| compound | symmetry | case | method | remark | calculated band gap [eV] |
|---|---|---|---|---|---|
| (0001) AuBi$_{6}$Pd$_{3}$Sb$_{2}$ surface | R$\bar{3}$ | 11.9 Å thin film | MS-B86bl | - | 0.00 |
| CaSbSc | I4/mmm | - | mBEEF | - | 0.00 |
| (001) Fe$_{3}$Pt$_{4}$Ti$_{2}$ surface | C2/m | 23.0 Å thin film | HSE06 | - | 0.00 |
| AsCoFeLaN | Cmc2$_{1}$ | - | PBEsol | - | 0.00 |
| CsKNa2Mg4Bi4 | I4mm | - | evGW@r2SCAN | - | 0.90 |
| (0001) Mo$_{5}$Ta$_{2}$ surface | R$\bar{3}$m | 19.3 Å thin film | PBEsol | - | 0.00 |
| Hf4TaNbSe6Te6 | P1 | - | HISS | - | 0.00 |
| Ti2TaCu6 | P6/mmm | - | LDA | - | 0.00 |
| (010) Cs$_{4}$IrO$_{4}$ surface | C2/m | 13.3 Å thin film | PBEsol | doubtful: the gap is so narrow that the bands may be crossed or inverted | 0.02 |
| CuV$_{9}$ | Cmmm | - | HSE03 | - | 0.00 |
| Ta$_{10}$W | C2/m | - | PBEsol | - | 0.00 |
| Ag$_{5}$Pt$_{2}$ | - | (100) thin film, ~9 Å thick ({310} of the parent cubic lattice), outermost Ag replaced by Au | r2SCAN | - | 0.00 |
| BiMnSe$_{3}$ | P2$_{1}$/m | - | HSE06 | - | 0.00 |
| V4W | R-3m | (0001) surface, 13.0 Å film | LDA | - | 0.00 |
| (11$\bar{2}$0) Au$_{2}$Ga$_{2}$SnSr surface | P$\bar{3}$m1 | 9.0 Å thin film | HSE06 | - | 0.00 |
| (10$\bar{1}$1) GaNi$_{6}$Zn$_{8}$ surface | R$\bar{3}$ | 11.1 Å thin film | PBEsol | - | 0.00 |
| (010) ordered Hg$_{0.5}$Zn$_{0.5}$S surface | Pmc2$_{1}$ | 13.8 Å thin film | GW (G₀W₀@PBE) | - | 2.11 |
| ZrTiZnGa | I-4m2 | (100) surface, 4.1 Å film | HSE06 | - | 0.00 |
| SbSiTi | - | (100) thin film, approximately 9 Å thick, indexed in the unit cell of the ordered structure | HSE06 | - | 0.00 |
| AgIn$_{2}$Ni$_{2}$ | - | (0001) thin film, approximately 10 Å thick, indexed in the unit cell of the ordered structure | HSEsol+SOC | - | 0.00 |
| (010) Al$_{2}$In$_{3}$NP$_{4}$ surface | Cm | 7.8 Å thin film | HSE12+SOC | - | 2.53 |
| (101) As$_{4}$CaCo$_{4}$La surface | P4/mmm | 3.7 Å thin film | PBEsol+SOC | - | 0.00 |
| MgLa2 | Cmcm | (001) surface, 14.3 Å film | HSE12s | - | 0.00 |
| La2AgSn2 | P4/mbm | (100) surface, 7.6 Å film | PBEsol | - | 0.00 |